At the DFT (r2SCAN) level, HfPd6Pt5 (Immm) shows a volume-normalised absorption cross-section of a small spherical particle in water over 400–700 nm of 14 μm²/μm³ and a volume-normalised absorption cross-section of a small spherical particle in water over 700–1350 nm of 3.1 μm²/μm³. At the r²SCAN+rVV10 level, monoclinic Nb2PdS6 (C2/m) shows a volume-normalised absorption cross-section of a small spherical particle in water over 400–700 nm of 7.6 μm²/μm³ and a volume-normalised absorption cross-section of a small spherical particle in water over 700–1350 nm of 3.8 μm²/μm³. At the DFT (r2SCAN) level, monoclinic Y4AsS2 (C2/m) shows a volume-normalised absorption cross-section of a small spherical particle in water over 400–700 nm of 21 μm²/μm³ and a volume-normalised absorption cross-section of a small spherical particle in water over 700–1350 nm of 9.3 μm²/μm³. At the DFT (r2SCAN) level, tetragonal Cu2IrIn (P4/mmm) shows a volume-normalised absorption cross-section of a small spherical particle in water over 400–700 nm of 16 μm²/μm³ and a volume-normalised absorption cross-section of a small spherical particle in water over 700–1350 nm of 5.2 μm²/μm³. According to DFT (r2SCAN), D022 titanium trialuminide (I4/mmm) has a volume-normalised absorption cross-section of a small spherical particle in water over 400–700 nm of 8.7 μm²/μm³ and a volume-normalised absorption cross-section of a small spherical particle in water over 700–1350 nm of 4.7 μm²/μm³. According to DFT (r2SCAN), tetragonal Y2VZnN (P4/mmm) has a volume-normalised absorption cross-section of a small spherical particle in water over 400–700 nm of 18 μm²/μm³ and a volume-normalised absorption cross-section of a small spherical particle in water over 700–1350 nm of 4.4 μm²/μm³. At the DFT (r2SCAN) level, monoclinic Ba2Pt5B4 (C2/m) shows a volume-normalised absorption cross-section of a small spherical particle in water over 400–700 nm of 16 μm²/μm³ and a volume-normalised absorption cross-section of a small spherical particle in water over 700–1350 nm of 7.1 μm²/μm³. According to DFT (r2SCAN), hexagonal Mg4Al3 (P6/mmm) has a volume-normalised absorption cross-section of a small spherical particle in water over 400–700 nm of 6.0 μm²/μm³ and a volume-normalised absorption cross-section of a small spherical particle in water over 700–1350 nm of 1.2 μm²/μm³.